Crystal  Case  Functional  Remark  Result
interstitial O near the interface of amorphous Al2O3 on amorphous InGaZnO4  3.9 Å into the amorphous InGaZnO4 from interface 1, bonded to 1 Ga + 2 O at charge +2, bonded to 1 Ga + 2 In at charge -2  TASK  one site in one model; the glass itself may hold the carrier; its depth differs with its charge; the same calculation in HSE06 missed its lab check  thermodynamic transition level ε(+1/0) relative to the valence band maximum of amorphous InGaZnO$_{4}$ 0.03 eV
vacant O site near the boundary between non-crystalline SiO$_{2}$ and non-crystalline InGaZnO$_{4}$ (model 2)  a-InGaZnO$_{4}$ side, 3.2 Å from interface 1, local coordination 2 Ga + 1 Zn  r2SCAN meta-GGA  one site in one model; the glass itself may hold the carrier; a nearby site is lower; a lower state of another sort isn't counted; not converged with the cell's size; a lower structure may be missing; the same calculation in HSE06 missed its lab check  thermodynamic transition level ε(+2/0) relative to the valence band maximum of amorphous InGaZnO$_{4}$ 1.36 eV
a-HfO$_{2}$/a-InGaZnO$_{4}$ interface with a nearby oxygen vacancy  a-InGaZnO$_{4}$ side, 0.9 Å from interface 2, local coordination 2 Ga + 1 Hf  r2SCAN meta-GGA  one site in one model; one charge is only metastable; a nearby site is lower; a lower state of another sort isn't counted; a lower structure may be missing; the same calculation in HSE06 missed its lab check  thermodynamic transition level ε(+2/0) relative to the valence band maximum of amorphous InGaZnO$_{4}$ 2.66 eV